DFT results

Task: estimate the HSE06-D3(BJ) on r²SCAN+rVV10 geometries result for one H2 molecule on free-standing monolayer h-BN with a pyrene-shaped 16-atom pore (four fused rings) whose 10 edge atoms are each terminated by one H (in its physisorption well on the upper side, the relaxed defect's two sides differing and one being called the upper).
Answer: computed E_g at Γ (122-atom periodic sheet) 5.76 eV

Task: estimate the r²SCAN+rVV10 result for one Si atom on free-standing h-BN monolayer with a V_2 divacancy (at the top of the permeation barrier).
Answer: computed E_g at Γ (70-atom periodic sheet) 1.96 eV

Q: What does r²SCAN+rVV10 give for 1H-MoS2 monolayer (free-standing) with two nearest-possible S vacancies on opposite faces, plus one F atom (where it comes down on the surface)?
A: The computed E_g at Γ (79-atom periodic sheet) is 0.54 eV.

Q: What does r²SCAN+rVV10 give for one F atom on free-standing monolayer h-BN with a four-atom hole (one N and its three neighbours) (at the top of the permeation barrier) (remark: bonds of the sheet break open)?
A: The computed E_g at Γ (68-atom periodic sheet) is 0.98 eV.